Computed values

[r2SCAN+rVV10] α-cristobalite SiO2(101) with 4.9 single silanols per nm², band of the Si-O stretch of OH bonded to Si (mixed with the bend of OH bonded to Si; motion of the slab's own bonds; 4 modes per cell) at the reacting site before the step O-H* + Ru(EtCp)(dmpd) → O-Ru(EtCp)* + Hdmpd (dmpd = 2,4-dimethylpentadienyl), 1.6 nm² cell (remark: such values missed their lab check in r2SCAN+rVV10): lowest harmonic frequency in the band = 891 cm⁻¹, harmonic vibrational frequency of the band's highest mode = 952 cm⁻¹
[r2SCAN+rVV10] Ge(100)-(2×1), with one OH and one H on each dimer, and every OH on the same side of the row, band of the Ge-H stretch of GeH bonded to three Ge (3 modes per cell) at the reacting site before the step O-H* + HfCl4 → O-HfCl3* + HCl, 1.3 nm² cell: lowest harmonic frequency in the band = 2066 cm⁻¹, harmonic vibrational frequency of the band's highest mode = 2072 cm⁻¹
[r2SCAN+rVV10] clean 2×1-reconstructed Si(001) surface, band of the bend of SiH bonded to C and two Si (mixed with the skeletal bend at C bonded to four Si; antisymmetric Si-C stretch of C bonded to four Si; the lower in wavenumber of 2 such; 2 modes per cell) at the reacting site after the step SiH2Cl2(g) → SiHCl2* + H* (at the two atoms of one dimer (bare Si and bare C)), 2.4 nm² surface cell (remark: the product may have lower forms; less sure, as it couples to atoms that were held): lowest harmonic frequency in the band = 601 cm⁻¹, harmonic vibrational frequency of the band's highest mode = 633 cm⁻¹
[r2SCAN+rVV10] β-Si₃N₄(0001) surface terminated with 6.0 NH₂ and 6.0 NH per nm², band of the scissor of NH2 bonded to Si (2 modes per cell) at the reacting site before the step N-H* + SiMe3Cl → N-SiMe3* + HCl, 1.5 nm² surface cell (remark: such values missed their lab check in r2SCAN+rVV10): lowest harmonic frequency in the band = 1524 cm⁻¹, harmonic vibrational frequency of the band's highest mode = 1529 cm⁻¹
[r2SCAN+rVV10] 4H-SiC(112̄0) surface with all other sites capped by H, band of the Si-H stretch of SiH3 bonded to C (mixed with the Si-H stretch of SiH bonded to three C; the lower in wavenumber of 2 such; 2 modes per cell) at the reacting site after the step SiH4(g) → SiH3* + H* (at two bonded surface atoms (bare Si and bare C)), 1.1 nm² surface cell (remark: the product may have lower forms): lowest harmonic frequency in the band = 2184 cm⁻¹, harmonic vibrational frequency of the band's highest mode = 2194 cm⁻¹
[r2SCAN+rVV10] hydroxylated α-Al2O3(0001), with 15.3 bridging OH per nm², band of the Al-O stretch of OH bonded to two Al (mixed with the motion of the slab's own bonds; 3 modes per cell) at the reacting site after the step O-H* + HfCl4 → O-HfCl3* + HCl, 1.4 nm² cell (remark: such values missed their lab check in r2SCAN+rVV10; the product may have lower forms; less sure, as it couples to atoms that were held): lowest harmonic frequency in the band = 690 cm⁻¹, harmonic vibrational frequency of the band's highest mode = 710 cm⁻¹, harmonic IR band position for out-of-plane polarization = 704 cm⁻¹, harmonic IR band position for light polarized parallel to the surface = 699 cm⁻¹
[r2SCAN+rVV10] diamond(100)-(2×1), with one H on each dimer atom, band of the bend of CH bonded to three C (the higher in wavenumber of 2 such; 24 modes per cell), 1.0 nm² surface cell: lowest harmonic frequency in the band = 1206 cm⁻¹, harmonic vibrational frequency of the band's highest mode = 1294 cm⁻¹
[r2SCAN+rVV10] hydroxylated monoclinic HfO2(-111), with 2.3 terminal OH and 2.3 bridging OH per nm², band of the rock of CH3 bonded to C (mixed with the twist of CH2 bonded to C and Zn; wag of CH2 bonded to C and Zn; the lower in wavenumber of 2 such; 2 modes per cell) at the reacting site after the step O-H* + ZnEt2 → O-ZnEt* + C2H6, 1.3 nm² cell (remark: such values missed their lab check in r2SCAN+rVV10; the product may have lower forms): lowest harmonic frequency in the band = 926 cm⁻¹, harmonic vibrational frequency of the band's highest mode = 956 cm⁻¹
[r2SCAN+rVV10] adsorbate-free Ru(0001), band of the rock of CH3 bonded to C (2 modes per cell) at the reacting site before the step Et* + H* → C2H6 (earlier: C2H6 dissociates at a bond to H), 1.0 nm² surface cell (remark: such values missed their lab check in r2SCAN+rVV10): lowest harmonic frequency in the band = 988 cm⁻¹, harmonic vibrational frequency of the band's highest mode = 1011 cm⁻¹
[r2SCAN+rVV10] H-passivated Si₀.₅Ge₀.₅(100)-2×1 surface with one H atom per dimer atom, band of the bend of GeH bonded to Ge and two Si (mixed with the bend of GeH bonded to two Ge and Si; 4 modes per cell), 1.2 nm² surface cell (remark: one random arrangement of the alloy): lowest harmonic frequency in the band = 552 cm⁻¹, harmonic vibrational frequency of the band's highest mode = 566 cm⁻¹